Computed values

- orthorhombic Ag2Si2Zr (space group Fmmm, orthorhombic): DFT (PBEsol) (remark: doubtful: it relaxed to a cell whose proportions differ from the given one's by over 8%) DOS near EF (about ±0.4 eV) 0.312 states/eV per atom